At the r²SCAN level, MoB6O12 [R-3] (face: (0 2 1)) shows a surface energy of the lowest termination of (021) of 0.30 J/m².